First-principles data

r²SCAN gives the (110) surface of B2 ScZn (Pm-3m) (11.7 Å film) an electronic DOS in a window of about ±0.2 eV centered on the Fermi energy of 0.894 states/eV per atom.
r²SCAN predicts that the (11-20) surface of As1 P1 Sb2 Zr4 (P-3m1, no. 164) (film 5.7 angstroms in thickness) has an electronic DOS in a window of about ±0.2 eV centered on the Fermi energy of 0.334 states/eV per atom.
r²SCAN predicts that the (110) surface of Ir1 Mg1 Ni1 Sc1 (F-43m, no. 216) (film 6.6 angstroms in thickness) has an electronic DOS in a window of about ±0.2 eV centered on the Fermi energy of 0.490 states/eV per atom.
PBEsol+SOC gives the (11-20) surface of Fe1 Pd3 (R-3m, no. 166) (film 5.4 angstroms in thickness) an electronic DOS in a window of about ±0.2 eV centered on the Fermi energy of 1.216 states/eV per atom, a maximum local spin moment of 3.181 μB and a largest magnitude of the atomic orbital moment μ_L of 0.070 μB.
MS1 predicts that a (0001)-oriented slab of Co1 Ir4 (thickness ≈ 11 Å, indexed as {111} in the underlying cubic cell, Pt substituted for the outermost Ir) has an electronic DOS in a window of about ±0.2 eV centered on the Fermi energy of 0.957 states/eV per atom, a spin polarisation near the Fermi level of -7.83 % and a maximum local spin moment of 1.284 μB.
r²SCAN gives C2 N2 Ti3 V1 (C2/m, no. 12) an electronic DOS in a window of about ±0.2 eV centered on the Fermi energy of 0.462 states/eV per atom.
r²SCAN predicts that the (010) surface of La5 Sb6 Y1 (C2/m, no. 12) (film 13.6 angstroms in thickness) has an electronic DOS in a window of about ±0.2 eV centered on the Fermi energy of 0.139 states/eV per atom.
GGA-PBEsol gives the (101) surface of Al5 Ir4 Nb1 (P4/mmm, no. 123) (film 8.7 angstroms in thickness) an electronic DOS in a window of about ±0.2 eV centered on the Fermi energy of 0.427 states/eV per atom.